Simulation summary

Calculations on Ta2RuAu (P4/mmm) with r2SCAN meta-GGA yield a volume of 16 Å³ per atom.
With HSE06 hybrid DFT, we obtain for Ba4Ti3Si(BO3)8 (R-3c) a calculated band gap of 4.3 eV.
Calculations on GdScO3 (Pnma, No. 62) with HSE06 hybrid DFT yield a calculated least direct gap of 6.19 eV.
Calculations on In5Al7O18 (Cm, No. 8) with HSE06 hybrid DFT yield an energy of formation of -2.5 eV per atom.
With r²SCAN+DMFT at 600 K with U = 5 eV and a fixed double counting, paramagnetic, we obtain for Nb3V2Mn7 (R3m) (u: 5.0, double counting: fixed, bands: r2scan, kelvin: 600) a paramagnet's gap by DMFT of 0.0 eV, a mass enhancement by DMFT of 1.48, an electronic heat capacity coefficient γ by DMFT, per formula unit of 66.7 mJ/(mol K²), a paramagnet's largest lasting local moment along one axis by DMFT of 0.60 μB and a largest instantaneous local moment along one axis by DMFT of 2.09 μB.
With PBEsol+DMFT at 600 K, we obtain for LiMn2O4 (Imma, No. 74) (double counting: following, bands: pbesol, kelvin: 600) a magnetic ions' share of the states at the poorer edge of the gap by DMFT, taken as 0 if there is no gap or a wide band sets it of 27 %.
Calculations on ZnMo2O7 (C2/c, No. 15) with r2SCAN meta-GGA yield a net moment of 0.0 μB per atom.
Calculations on BiGaO2(CO3) (Pnma, No. 62) with r²SCAN+rVV10 yield a volume of 13 Å³ per atom.
With r²SCAN+U, we obtain for RuV2O5 (P2/c, No. 13) (remark: the magnetic order is undecided) a largest atomic moment of 1.50 μB and a lead of parallel spins over the best other order of 1 meV per magnetic atom.
Calculations on MgAl2O4 (Pmn21) with r2SCAN meta-GGA yield a net moment of 0.0 μB per atom.
With r2SCAN meta-GGA, we obtain for Ir4As3 (Pnma) a volume of 16 Å³ per atom.
Calculations on ordered Cs0.5Li0.5F (I4/mcm, No. 140) with HSE06 hybrid DFT yield a calculated band gap of 7.1 eV.
Calculations on TiGeRuO6 (P2_1, No. 4) with r2SCAN meta-GGA yield an energy of formation of -2.1 eV per atom.
Calculations on ZrNb3Mn8 (P-4m2, No. 115) (double counting: fixed, bands: r2scan, kelvin: 600) with r²SCAN+DMFT at 600 K with a fixed double counting, paramagnetic yield a paramagnet's gap by DMFT of 0.0 eV, a paramagnet's largest lasting local moment along one axis by DMFT of 1.00 μB and a largest instantaneous local moment along one axis by DMFT of 2.28 μB.
Calculations on the (100) surface of Mn3Ni24Sn5 (Pm-3m) with r2SCAN meta-GGA yield a surface energy of 1.9 J/m².
Calculations on Be3AlN3 (P63/mmc) with HSE06 hybrid DFT yield a calculated least direct gap of 6.89 eV.